Q: What does HISS give for the (110) face of Co₂Pt₂Cu [Imm2] (8.5 Å thick) (remark: doubtful: the run may have ended in a false, metastable or unconverged electronic or spin state)?
A: The density of states within about 0.2 eV of the Fermi level is 0.243 states/eV per atom, the spin polarisation near the Fermi level is 8.63 % and the largest spin moment on one atom is 2.428 μB.

Q: What does DFT (PBEsol) give for Y₂BiSbO₆ [R3]?
A: The volume is 15.7 Å³ per atom.

Q: What does r2SCAN meta-GGA give for the (101̄0) face of Cr₂Mn [P3̄m1] (10.2 Å thick)?
A: The computed band gap is 0.00 eV.

Task: estimate the r2SCAN+SOC result for the (112̄0) face of Y₂PTe [P6₃/mmc] (10.1 Å thick) (remark: doubtful: it includes the strain energy of another functional's geometry).
Answer: surface energy 1.15 J/m²

Task: estimate the HSE03 result for the (11-20) surface of MgCd2Zn2Se5 [R3m] (6.2 Å film).
Answer: ionization energy 6.17 eV

Task: estimate the SevenNet-0+D3(BJ) (machine-learned potential) result for Ca3In4O9 [R32].
Answer: volume 14.0 Å³ per atom

Q: What does r2SCAN meta-GGA give for C substituting for O (4-fold site) in high-pressure clinoenstatite (MgSiO3) [C2/c] (1 in 24)?
A: The substitution energy is 9.10 eV.

Q: What does r2SCAN meta-GGA give for the (001) face of RhSnTe [P2₁/c] (12.0 Å thick)?
A: The work function is 4.53 eV.